Computed values

Formula  Symmetry  Case  Theory  Remark  Result
TmBi2O4I  P4/mmm  electrons in the conduction band  HSE06  -  absolute Seebeck coefficient S(T = 600 K) at doping level N = 1e+18 cm⁻³ -404 μV K⁻¹; absolute Seebeck coefficient S(T = 600 K) at doping level N = 1e+19 cm⁻³ -213 μV K⁻¹; absolute Seebeck coefficient S(T = 600 K) at doping level N = 1e+20 cm⁻³ -71 μV K⁻¹
BaInAlF6  P3m1  mobile holes (h⁺)  HSE06 + spin-orbit coupling  -  absolute Seebeck coefficient S(T = 600 K) at doping level N = 1e+18 cm⁻³ 773 μV K⁻¹; absolute Seebeck coefficient S(T = 600 K) at doping level N = 1e+19 cm⁻³ 575 μV K⁻¹; absolute Seebeck coefficient S(T = 600 K) at doping level N = 1e+20 cm⁻³ 378 μV K⁻¹; absolute Seebeck coefficient S(T = 600 K) at doping level N = 1e+21 cm⁻³ 187 μV K⁻¹
YNiBC  P4/nmm  mobile holes (h⁺)  HSE06 + spin-orbit coupling  -  absolute Seebeck coefficient S(T = 600 K) at doping level N = 1e+18 cm⁻³ -7 μV K⁻¹; absolute Seebeck coefficient S(T = 600 K) at doping level N = 1e+19 cm⁻³ -7 μV K⁻¹; absolute Seebeck coefficient S(T = 600 K) at doping level N = 1e+20 cm⁻³ -7 μV K⁻¹; absolute Seebeck coefficient S(T = 600 K) at doping level N = 1e+21 cm⁻³ -7 μV K⁻¹
enstatite (magnesium metasilicate)  -  mobile holes (h⁺)  r2SCAN + spin-orbit coupling  The holes are so heavy that they may hop rather than move in bands, which the calculation assumes  absolute Seebeck coefficient S(T = 600 K) at doping level N = 1e+18 cm⁻³ 774 μV K⁻¹; absolute Seebeck coefficient S(T = 600 K) at doping level N = 1e+19 cm⁻³ 576 μV K⁻¹; absolute Seebeck coefficient S(T = 600 K) at doping level N = 1e+20 cm⁻³ 377 μV K⁻¹; absolute Seebeck coefficient S(T = 600 K) at doping level N = 1e+21 cm⁻³ 176 μV K⁻¹